First-principles data

doubly H-occupied O vacancy in amorphous indium gallium oxide (In/Ga = 1/1) by HISS (remark: a learned potential made the glass; not checked against measurements; a larger cell would probably lower r2SCAN's barrier at some sites) → site-to-site spread (1σ) in the lowest elementary-step reaction barrier from two metal-coordinated H to H₂ at charge 0 0.18 eV
polar orthorhombic (Pca21) HfO₂ with Al on 6.25% of the cation sites and compensating vacancies on 1.56% of the O sites, (111) film, -2% epitaxial strain, one Hf₃₀Al₂O₆₃ SQS supercell by r2SCAN+rVV10 (remark: the polar phase is strongly distorted) → average dynamical charge of Al, Born (transverse) 3.29 e, average dynamical charge of Hf, Born (transverse) 5.15 e, average dynamical charge of O, Born (transverse) -2.56 e
sinoite (N₂OSi₂), (V_N–B_Si) defect complex, charge state 0, C1 symmetry by HSE06 at r2SCAN's lattice → length of the defect's B-O bond 1.378 Å
gaseous MoCp2F, name: bis(cyclopentadienyl)fluoromolybdenum by ωB97M-V//ωB97X-D3(BJ) (remark: spin-contaminated) → E(cation, optimized) − E(cation, neutral geometry) -0.21 eV
polar orthorhombic Hf₀.₅Zr₀.₅O₂ (S.G. 29, Pca21), 3.12% O site vacancies, uncompensated, (001) film, +2% epitaxial strain, one Hf₁₆Zr₁₆O₆₂ SQS supercell by r2SCAN+rVV10 → average dynamical charge of Hf, Born (transverse) 5.28 e, average dynamical charge of Zr, Born (transverse) 5.12 e, average dynamical charge of O, Born (transverse) -2.68 e
N–W pair (neutral atoms, isolated), lowest state found, referenced to the free atoms by scalar-relativistic r2SCAN (remark: not checked against measurements) → interaction energy at a separation of 0.5 Å 771.1 eV, interaction energy at a separation of 0.6 Å 424.3 eV, interaction energy at a separation of 0.7 Å 238.4 eV
RuH₂(PF₃)₂ on the Al-terminated (100) surface of RuAl by rev-vdW-DF2 (remark: this method missed its lab check; some starts fell apart, so it may be short-lived) → formation energy relative to Ru(s), HF(g), PH₃(g) and H₂(g) -6.82 eV
gaseous RuBr2(CO)4, name: dibromotetracarbonylruthenium by ωB97M-V//ωB97X-D3(BJ) → E(cation, optimized) − E(cation, neutral geometry) -0.70 eV, ΔE for relaxation of the anion from the neutral geometry to a weakly bound fragment complex -0.79 eV